We ran PBE0-D3(BJ) on the gas-phase reaction BH2(NMe2) → BH3 + MeN=CH2 (remark: not checked against measurements) and found that its reaction enthalpy at 298 K is 274.0 kJ/mol and its reaction entropy at 298 K and 1 bar is 159 J/(mol K).
When the gas-phase abstraction pathway from InF₃ + SiCl₃ to InF₂ + SiCl₃F is calculated with PW6B95-D3(BJ)//ωB97X-D3(BJ), the reaction enthalpy at 298 K is -218.3 kJ/mol.
When the gas-phase reaction GaH2(SMe) → GaH + MeSH is calculated with r2SCAN-D4//PBE0-D3(BJ) (remark: not checked against measurements), the reaction enthalpy at 298 K is 173.6 kJ/mol.
When the gas-phase reaction Hf(CH3)2Cp2 + SiH3OH → Hf(OSiH3)(CH3)Cp2 + CH4 (second reactant: a molecular model of a lone silanol, in its smallest model; surface modeled: silica) is calculated with r2SCAN-D4//ωB97X-D3(BJ) (remark: not checked against measurements), the reaction enthalpy at 298 K is -198.1 kJ/mol.
When the gas-phase reaction PH2(tBu) + NH3 → PH2(NH2) + isobutane is calculated with PBE0-D3(BJ) (remark: not checked against measurements), the reaction enthalpy at 298 K is 2.4 kJ/mol and the reaction entropy at 298 K and 1 bar is 18 J/(mol K).
When the gas-phase protolysis Pt(CH3)2(cod) + HI → Pt(CH3)(cod)I + CH4 (cod: 1,5-cyclooctadiene) is calculated with r2SCAN-D4//ωB97X-D3(BJ) (remark: the same calculation in ωB97M-V missed its lab check on transition metals' reaction enthalpies), the reaction enthalpy at 298 K is -153.2 kJ/mol.
We ran ωB97M-V//PBE0-D3(BJ) on the gas-phase reaction Ir(hfac)(cod) + H2 → IrH(cod) + Hhfac (cod: 1,5-cyclooctadiene, hfac: hexafluoroacetylacetonato) (remark: not checked against measurements) and found that its reaction enthalpy at 298 K is 208.3 kJ/mol, its Gibbs energy of reaction at 298 K and 1 bar is 181 kJ/mol, its Gibbs energy of reaction at 500 K and 1 bar is 161 kJ/mol and its Gibbs energy of reaction at 700 K and 1 bar is 142 kJ/mol.
When the gas-phase protolysis Zn(CH3)2 + HI → Zn(CH3)I + CH4 is calculated with PW6B95-D3(BJ)//ωB97X-D3(BJ), the reaction enthalpy at 298 K is -180.6 kJ/mol.
When the gas-phase reaction Zn(iBu)Cl → ZnHCl + Me2C=CH2 is calculated with ωB97M(2)//PBE0-D3(BJ) (remark: not checked against measurements), the reaction enthalpy at 298 K is 98.8 kJ/mol.
When the gas-phase reaction cyclo[C(CH3)(SiI3)CHCHCHCH] → cyclo[C(CH3)(SiI2)CHCHCHCH] + I is calculated with CCSD(T)//PBE0-D3(BJ) (remark: not checked against measurements), the reaction enthalpy at 298 K is 293.2 kJ/mol.
When the gas-phase reaction SiMe3(NHSiMe3) + NH3 → SiMe3(NH2) + SiMe3(NH2) is calculated with ωB97M(2)//PBE0-D3(BJ) (remark: not checked against measurements), the reaction enthalpy at 298 K is 16.5 kJ/mol.
We ran r2SCAN-D4//PBE0-D3(BJ) on the gas-phase reaction Zr(NEt2)4 + H2O → Zr(NEt2)3(OH) + HNEt2 (remark: not checked against measurements) and found that its reaction enthalpy at 298 K is -67.8 kJ/mol.
We ran ωB97M(2)//PBE0-D3(BJ) on the gas-phase reaction Ni(dmap)2 → Ni(CH3NCH2CH(CH3)O)(dmap) + CH3 (dmap: 1-dimethylamino-2-propoxide) (remark: not checked against measurements; a ground state's spin is unsure) and found that its reaction enthalpy at 298 K is 283.5 kJ/mol.
We ran ωB97M(2)//PBE0-D3(BJ) on the gas-phase reaction CH3C(CH2)CCH → CH2CCCH + CH3 and found that its reaction enthalpy at 298 K is 394.3 kJ/mol.
When the gas-phase abstraction pathway from TiCl₄ + CH₃ to TiCl₃ + CH₃Cl is calculated with CCSD(T)//ωB97X-D3(BJ) (remark: the same calculation in ωB97M-V missed its lab check on transition metals' reaction enthalpies), the reaction enthalpy at 298 K is 25.4 kJ/mol.
We ran ωB97M(2)//PBE0-D3(BJ) on the gas-phase reaction Hf(NEtMe)4 → HfH(NEtMe)3 + MeN=CHMe (remark: not checked against measurements) and found that its reaction enthalpy at 298 K is 169.1 kJ/mol.